With PBE+D3(BJ), we obtain for the neutral point defect V_W (site 1 of 4) in WSSe [#156] (36-atom host supercell, chemical potentials taken from the elemental phases) a formation energy E_f of 5.3 eV.

Calculations on the neutral point defect Ca_Pb in CaPbB₄C₄ [#97] (40-atom host supercell, chemical potentials taken from the elemental phases) with BLYP (remark: doubtful: it includes the strain energy of another functional's geometry) yield a formation energy E_f of -4.4 eV.

With DFT-PBE, we obtain for the neutral point defect V_Ag in rock salt AgBr (silver-rich, 32 atoms/cell) a formation energy E_f of 0.3 eV.

With DFT-PBE, we obtain for the neutral point defect V_Ti in TiNbAlC [#164] (32-atom host supercell, chemical potentials taken from the elemental phases) a formation energy E_f of 5.7 eV.